Computed values

crystal, symmetry, system, functional, median group velocity vg of the heat carriers in the most thermally resistive direction [km s⁻¹], median lifetime of phonons carrying heat along the worst-conducting direction [ps]
BaNb2O6, C2/m, at 300 K, r2SCAN, 1.6, 9.9